Calculated properties

La3AuIn2 (P4/mmm)
functional: DFT (r2SCAN)
calculated density: 7.897 g/cm³
average nearest-neighbour interatomic distance: 3.351 Å
unit-cell parameter a: 3.771 Å
cell length c: 12.47 Å
average distance from the In site to its 14 nearest neighbors: 3.648 Å

Si5C (P3m1), at 2 GPa
functional: MEAM (force field)
lowest optical phonon frequency at Γ (imaginary shown as negative): 148.8 cm⁻¹

ZrNbRu (I4mm, no. 107)
functional: PET-MAD-S 1.6 (machine-learned potential)
atomic volume: 17.9 A^3/atom

Sr2HfSe4 (Pbam, no. 55)
functional: DFT (PBEsol)
formation energy from the elements: -1.72 eV/atom

Bi3InS6 (R3m, no. 160), +4.5% biaxial strain parallel to (0001)
functional: rVV10
lowest optical phonon frequency at Γ (imaginary shown as negative): 18.32 cm⁻¹

yttrium orthoniobate (P2/c, no. 13)
functional: PET-OMAD-S (machine-learned potential)
lowest optical phonon frequency at Γ (imaginary shown as negative): 139.0 cm⁻¹
lattice thermal conductivity (κ_xx + κ_yy + κ_zz)/3 at 300 K: 5.811 W/mK
directionally averaged lattice thermal conductivity at 300 K without isotope scattering: 5.813 W/mK

ScAgZnAl (F-43m, no. 216), lattice fixed to that of ScCuZnAl
functional: DFT (PBEsol)
electronic DOS in a window of about ±0.2 eV centered on the Fermi energy: 0.281 states/eV per atom
mean carrier speed at the Fermi energy: 8.157 10⁵ m/s
direction-averaged ω_p: 5.782 eV
ρ_0λ averaged over transport directions: 12.05 10⁻¹⁶ Ω m²

Rb2NaLiSe2 (P-4m2)
functional: SevenNet-l3i5 (machine-learned potential)
elastic modulus C44: 10.30 GPa
Poisson's ratio (Hill): 0.265
v_L (polycrystal): 3.228 km/s
transverse elastic wave velocity in the polycrystal: 1.826 km/s
Debye temperature (elastic): 195.2 K

Sn5GeAs6 (Cm, no. 8)
functional: HSE06+D3(BJ)
formation energy from the elements: -0.06 eV/atom

TaPt2 (Cmcm)
functional: SOGGA
formation energy from the elements: -0.75 eV/atom

Ti3InC (Cmmm), on the lattice of Ti3InN
functional: DFT (LDA)
theoretical band gap E_g: 0.00 eV

Ca2Cd2ZnTe5 (R3m)
functional: hybrid DFT (HSE06)
atomic volume: 37.4 A^3/atom